Simulation summary

Within hybrid DFT (HSE06), TaLaMg2O6 in R-3, rhombohedral (+3% uniaxial strain along [11-20], other dimensions held) is found to have a CBM effective mass of 0.84 m0.

AlCu2BS4 in P1, triclinic was studied in DFT (r2SCAN) (remark: doubtful), where its CBM effective mass equals 0.71 m0.

C8H7BrO2 in P-1, triclinic (at 4 GPa) was studied in DFT (LDA), where its CBM effective mass equals 5.51 m0.

Within PBEsol+D3, As2S2Se in R3m (-0.5% biaxial strain in the (0001) plane) is found to have a CBM effective mass of 0.18 m0.

Within mBEEF, ScAgSe2 in P-3m1 (+2.25% biaxial strain in the (10-10) plane) (remark: doubtful) is found to have a CBM effective mass of 0.99 m0.

Within HSE03+SOC, C4H5N3Te in P-1, triclinic (remark: doubtful) is found to have a CBM effective mass of 1.84 m0.

Within MVS, Ga2SSeTe in Pm, monoclinic is found to have a CBM effective mass of 0.36 m0.

Within hybrid DFT (HSE06), AuSr2LiO4 in P4/mmm, tetragonal (-1% biaxial strain in the (001) plane) (remark: doubtful: two programs disagree under PBEsol) is found to have a CBM effective mass of 0.35 m0.

Within DFT (LDA), C10H10F6IN2P in C2/m (remark: doubtful) is found to have a CBM effective mass of 2.62 m0.

ordered Mg0.75Cd0.25O in R-3m, rhombohedral was studied in DFT (r2SCAN), where its CBM effective mass equals 0.43 m0.

BaSrSbCl in R3m was studied in DFT (r2SCAN), where its CBM effective mass equals 0.45 m0.

Within DFT-PBEsol, ordered Cd0.6Mg0.4Se0.6Te0.2S0.2 in Cm, monoclinic is found to have a CBM effective mass of 0.12 m0.

Within r²SCAN+rVV10, ordered MgS0.25Se0.75 in Pmm2, orthorhombic is found to have a CBM effective mass of 0.24 m0.

Within DFT (r2SCAN), HgCa2O3 in Immm, orthorhombic is found to have a CBM effective mass of 0.34 m0.

ordered Hg0.2Zn0.8Te in R3m, rhombohedral was studied in DFT-PBEsol, where its CBM effective mass equals 0.05 m0.

Within HSE06+D3, alpha-KrF2 (at 1 GPa) is found to have a CBM effective mass of 1.05 m0.